First-principles data

According to r²SCAN, a (101) slab of AsFe9Te7 in P4mm has a surface energy γ of 0.5 J/m².
According to r²SCAN, As8Ba3Ga2KMn6 in P-3m1 has an incompressibility of 49 GPa.
According to HSE06's gap, shifted by Allen-Heine-Cardona theory (r²SCAN) and a learned potential's expansion (of a structure that only it relaxed), 2H-CuO2Sc in P6_3/mmc has a band gap energy Eg at T = 300 K (phonons calculated with r2SCAN) of 3.29 eV.
According to r²SCAN+U, Nd3Ni2O9Ta in P2_1/c has an incompressibility of 165 GPa.
At the r²SCAN level, Ta3S2 in Aem2 shows a majority-minus-minority spin polarisation of the current of 0.00 %, a lowest intraband plasma frequency over all polarization directions of 0.24 eV, a maximum directional plasma frequency ωp,max of 0.72 eV, a resistivity × mean free path (ρλ) of 289.2 10⁻¹⁶ Ω m², a product of bulk resistivity and mean free path along the most favourable axis of 201.2 10⁻¹⁶ Ω m² and a root mean square Fermi velocity of 1.82 10⁵ m/s.
According to r²SCAN, AlFe3SbTa2 in R3m (temperature: 300) has a c-axis lattice thermal conductivity at 300 K from the Boltzmann transport equation with r2SCAN of 12.86 W/(m K).
Experimentally, CdP2Sn (I-42d) has a formation enthalpy of -0.233 eV/atom. At the HSE06 level, CdP2Sn in P-4m2 shows a formation energy of -0.1 eV per atom.
At the r²SCAN+U level, Be4Cu2O5 in C2 shows a shear modulus μ of 87 GPa and an elastic modulus (E) of 223 GPa.
According to r²SCAN+rVV10, Cd2ISb in I-42d has a formation energy of -0.3 eV per atom.
At the r²SCAN level, a (110) slab of FeO6OsPb2 in I4mm shows a surface energy γ of 0.9 J/m².
According to Boltzmann equation in PET-MAD, on a structure that the potential relaxed and DFT didn't, with Sn's mass set to 72.6, LiScSn in F-43m (temperature: 300, mass of: Sn, mass: 72.6) has an orientationally averaged κph at T = 300 K from the BTE with a machine-learned force field and an artificial mass for one element of 19.13 W/(m K), a lattice thermal conductivity along the most conductive direction at 300 K from the Boltzmann transport equation (machine-learned potential, atomic mass of one element changed) of 19.13 W/(m K), a Boltzmann-transport lattice thermal conductivity κl along the poorest-conducting direction at 300 K from a machine-learned force field after mass substitution on one element of 19.13 W/(m K), a ratio of κph along the most conductive direction to that along the least conductive at 300 K with one element assigned a different mass (Boltzmann transport, ML force field) of 1.00, a MLIP-BTE mean phonon thermal conductivity κph at 300 K with no isotopic disorder and the atomic mass of one element replaced of 19.59 W/(m K) and a MLIP-BTE average phonon linewidth normalized by frequency at 300 K with mass substitution on one element of 0.90 %.
At the r²SCAN+rVV10 level, BiCsO2 in C2/c shows a shear modulus μ of 13.6 GPa and an elastic modulus (E) of 35 GPa.